crystal & space group & theory & shear modulus μ [GPa] & elastic modulus [GPa] \\
\hline
In$_{2}$VTe$_{4}$ & #164 & r2SCAN+rVV10 & 15 & 39 \\
wurtz-stannite Cu$_{2}$MgSiSe$_{4}$ & - & r²SCAN & 26 & 68 \\